Q: What does r²SCAN give for MnPd8 [I4/mmm] (-1.5% biaxial strain in the (110) plane, other dimensions held)?
A: The theoretical band gap is 0.00 eV.

Q: What does PBEsol give for SnInCu [P4mm, No. 99]?
A: The lattice constant a is 3.180 Å, the lattice constant c is 12.02 Å, the density is 8.120 g/cm³, the mean distance to the nearest neighbour is 2.880 Å, the shortest distance from Cu to its first shell of neighbours is 2.797 Å and the longest distance from Cu to its first shell of neighbours is 3.604 Å.

Task: estimate the PBEsol result for SnSi3 [P-4m2, No. 115] (cell parameters taken from GeSi3).
Answer: density of states within about 0.2 eV of the Fermi level 0.062 states/eV per atom

Task: estimate the r²SCAN result for MnCdTe2 [Cm, No. 8].
Answer: electron effective mass 0.18 electron masses

Task: estimate the HSE06+D3(BJ) result for VTaCTe2 [P3m1].
Answer: volume 16.9 Å³ per atom

Task: estimate the LDA result for Ca2TeF2 [P-3m1].
Answer: volume 19.6 Å³ per atom

Q: What does MACE-MPA-0 (machine-learned potential) give for Ti4Sr3BaO12 [Amm2, No. 38]?
A: The volume is 12.6 Å³ per atom.

Q: What does MS-B86bl give for InNi4Pt [P-6m2, No. 187]?
A: The magnetic moment is 0.17 μB per atom.